DFT results

* Sm2Mn2Co15 [R-3m]: r²SCAN (remark: 4f moments left out) net moment 1.66 μB/atom
* FeTa3O6F6 [R3m]: r²SCAN+U+rVV10 net moment 0.00 μB/atom
* CrIr2MoO10 [Pc]: r²SCAN (remark: the magnetic order is undecided) net moment 0.00 μB/atom
* CuAgC [P63/mmc]: r²SCAN net moment 0.00 μB/atom